optPBE-vdW gives As2 Hf1 Sn2 Zr1 (P4mm, No. 99) an E_f of -0.47 eV/atom.